half-monolayer (2×1) phase of O in triply coordinated sites on W(110), S atom (in SH; bonded to H, and to 3 W of the surface) of the adsorbed product of the step H2S → SH* + H* (H2S dissociates at a bond to H), surface coverage 0.88 nm⁻² / r²SCAN+rVV10 (remark: the product may have lower forms) / bond length d(S-H): 1.36 Å / shortest S–W bond length to the surface: 2.48 Å / longest S–W bond length to the surface: 2.87 Å / height z (z = 0 at the top heavy atom of the adsorbate-free surface): 0.9 Å
fluorinated monoclinic HfO2(-111), with 18.3 F per nm², S atom (bonded to H and C, and to Hf of the surface) of intact adsorbed MeSH, coverage 0.76 per nm² / r²SCAN+rVV10 (remark: the surface is metastable, as it has a lower form; a bond of the surface opens) / bond length d(S-H): 1.34 Å / bond length d(S-C): 1.82 Å / S–Hf(surf) bond length: 2.92 Å / height z (z = 0 at the top heavy atom of the adsorbate-free surface): 0.7 Å
hydroxylated monoclinic ZrO2(-111), with 4.5 bridging OH per nm², S atom (bonded to H and C, and to Zr of the surface) of intact adsorbed PhSH, coverage 0.75 per nm² / r²SCAN+rVV10 (remark: at best metastable, as a reacted form is lower) / bond length d(S-H): 1.35 Å / bond length d(S-C): 1.77 Å / S–Zr(surf) bond length: 2.91 Å / height z (z = 0 at the top heavy atom of the adsorbate-free surface): 1.3 Å